According to r²SCAN+U, F4 Ni1 Sr1 (space group P21/c, no. 14) has an electron mass (along c) of 10 m_e and an electron mass (along b) of 33 m_e.
According to r²SCAN+rVV10, C10H16N6NiO6 (space group P21/c, no. 14) has an electron mass (along b) of 5.0 m_e, an electron mass (at 14° from a) of 5.6 m_e and an electron mass (at 14° from the normal to the ab plane) of 18 m_e.
As measured, CdTe (F-43m) has an electron mass of 0.11 m_e (298 K) and an electron mass of 0.11 m_e (density-of-states). According to r²SCAN+rVV10, CdTe (space group R-3m) has an electron mass (in the ab plane) of 0.12 m_e and an electron mass (along c) of 3.8 m_e.
At the DFT (r2SCAN) level, Ca2AlSbO6 (space group P21/c) shows an electron mass (along b) of 0.48 m_e, an electron mass (normal to the ab plane) of 0.55 m_e and an electron mass (along a) of 0.58 m_e.
At the DFT (r2SCAN) level, Rb3AcNp2O9 (space group P-3m1) shows an electron mass (in the ab plane) of 4.7 m_e and an electron mass (along c) of 35 m_e.
According to r²SCAN+rVV10, P1 Pb1 Rb1 (space group P3m1, no. 156) has an electron mass (in the ab plane) of 0.17 m_e and an electron mass (along c) of 0.30 m_e.
At the DFT (r2SCAN) level, Al2 Ca5 O14 Si3 (space group C2/c, no. 15) shows an electron mass (along a) of 0.49 m_e, an electron mass (along b) of 0.52 m_e and an electron mass (normal to the ab plane) of 0.74 m_e.
At the r²SCAN+U level, Cr1 F8 In2 Sr1 (space group P-1, no. 2) shows an electron mass (at 3° from c) of 0.39 m_e, an electron mass (at 4° from the normal to the bc plane) of 0.93 m_e and an electron mass (at 2° from the normal to the ac plane) of 1.5 m_e.
At the r²SCAN+rVV10 level, Co(C4H6N8)(N3)2 (space group P-1, no. 2) shows an electron mass (at 6° from a) of 19 m_e.
Experiment gives Pb1 Te1 (halite, Fm-3m) an electron mass of 0.21 m_e (density-of-states). According to r²SCAN+rVV10, Pb1 Te1 (space group Cm, no. 8) has an electron mass (at 6° from the normal to the ab plane) of 0.20 m_e, an electron mass (along b) of 0.38 m_e and an electron mass (at 6° from a) of 0.39 m_e.
At the r²SCAN+U+rVV10 level, Cl4 In1 K1 Mn1 (space group P21/m, no. 11) shows an electron mass (at 6° from [101]) of 0.90 m_e, an electron mass (at 18° from [10−1]) of 1.6 m_e and an electron mass (along b) of 2.5 m_e.
According to r²SCAN+rVV10, Cs1 Gd1 S2 (space group R-3m, no. 166) has an electron mass (in the ab plane) of 0.50 m_e and an electron mass (along c) of 0.61 m_e.
According to r²SCAN+rVV10, Br6 K2 Pt1 (space group C2/m, no. 12) has an electron mass (at 4° from c) of 0.66 m_e and an electron mass (across that direction) of 0.57 m_e.
At the r²SCAN+rVV10 level, C7H6N4O2 (space group P21/c, no. 14) shows an electron mass (along a) of 0.96 m_e, an electron mass (along b) of 2.0 m_e and an electron mass (normal to the ab plane) of 7.9 m_e.
At the DFT (r2SCAN) level, Cl9 Na2 O2 Pr4 (space group P21/m, no. 11) shows an electron mass (along b) of 3.6 m_e, an electron mass (at 4° from a) of 7.7 m_e and an electron mass (at 4° from the normal to the ab plane) of 24 m_e.
At the r²SCAN+rVV10 level, Ag3 S3 Se1 V1 (space group R3m, no. 160) shows an electron mass (in the ab plane) of 5.6 m_e and an electron mass (along c) of 6.1 m_e.